gaseous Nb(SiMe3)Cl4, name: tetrachloro(trimethylsilyl)niobium / ωB97X-D3(BJ) / maximum bond angle θ(Cl-Nb-Si): 115 degrees